formula & symmetry & case & method & remark & result \\
\hline
AlN & No. 186 & ordered C-for-Al substitution (1 per 8 Al sites), wurtzite, charge-neutral Al7CN8 supercell, space group P3m1, uniaxial tension along [0001], other stress components relaxed & DFT (r2SCAN) & run without spin, though a magnetic state lies lower at the highest stress; past the peak, where the crystal may have given way & relative change in volume ΔV/V0 under 8.8% tensile strain 5.4 % \\
Si & No. 227 & ordered Sn-for-Si substitution (1 per 8 Si sites), Si7Sn (P-43m), uncharged cell, stretched in the [111] direction with all other strains free to relax & DFT (r2SCAN) & - & relative change in volume ΔV/V0 under 15% tensile strain 11.2 %; relative change in volume ΔV/V0 under 17.5% tensile strain 13.3 %; relative change in volume ΔV/V0 under 20% tensile strain 15.4 %; relative change in volume ΔV/V0 under 22.5% tensile strain 17.5 % \\